Simulation summary

CClN (Pmmn) (at 1.5 GPa) was studied in DFT (LDA), where its lowest optical phonon at the zone centre (negative if imaginary) equals 97.96 cm⁻¹.